1. 4H-CSi (P6_3mc), Ru-on-C substitution, site 2a, first coordination shell 4 × Si, average site–Si distance 1.89 Å: r²SCAN (remark: the spin is unsure) unpaired electrons (charge +3) 1, unpaired electrons (charge +2) 2, unpaired electrons (charge +1) 1, unpaired electrons (charge 0) 0.0, unpaired electrons (charge -1) 1, unpaired electrons (charge -2) 0.0
2. h-BN (P63/mmc), Mn on B's site: r2SCAN+rVV10 unpaired electrons (charge +1) 3, unpaired electrons (charge 0) 4, unpaired electrons (charge -1) 5, unpaired electrons (charge -2) 4, local moment on the Mn atom (charge +1, in its PAW sphere) 2.74 μB, local moment on the Mn atom (charge 0, in its PAW sphere) 3.48 μB
3. HfO4Zr (P-1), Mg-on-Hf substitution, ordered phase of the alloy: r²SCAN unpaired electrons (charge 0) 0.0, unpaired electrons (charge -1) 1, unpaired electrons (charge -2) 0.0
4. Cu2O (Pn-3m), interstitial Fe: r²SCAN (remark: a lower state may be missing) unpaired electrons (charge +2) 4, unpaired electrons (charge +1) 3, local moment on the Fe atom (charge +2, in its PAW sphere) 3.13 μB, local moment on the Fe atom (charge +1, in its PAW sphere) 2.97 μB